First-principles data

Calculations on W on Zr's site at the coherent twin boundary through the cations on (111) in ZrN [Fm-3m] with r²SCAN (remark: not checked against measurements; the reference site may not be converged) yield a segregation energy at the site closest to the fault plane (negative = bound) of 0.039 eV, a segregation energy at the lowest-energy site near the fault (negative = bound) of -0.051 eV and a change in fault energy per 1% of sites, estimated for a dilute random solid solution of -4.4 mJ/m². With RPBE on r²SCAN geometries, we obtain for Ru-site Nb at the (110) generalized stacking fault, at the energy maximum along the [001] slip path, in RuAl [Pm-3m] (remark: not checked against measurements; the straight path's top, though a path that relaxes sideways is lower) a segregation energy at the site closest to the fault plane (negative = bound) of -0.189 eV and an E_seg at the near-fault site favoured by r2SCAN but not by this method, negative for binding of -0.098 eV.